First-principles data

BaNiZn2 in No. 160
functional: PBEsol
theoretical Eg: 0.00 eV

PbSnTe2 in No. 123
functional: rVV10+SOC
remark: doubtful: the gap is so narrow that the bands may be crossed or inverted
theoretical Eg: 0.02 eV

NaLiCo2O4 in R-3m, 1 + 1 superlattice
functional: PBEsol+U
theoretical Eg: 2.71 eV

sinoite (N2OSi2), (100) biaxial strain, ε = +1.6%
functional: GW (G0W0 from PBEsol)
theoretical Eg: 6.92 eV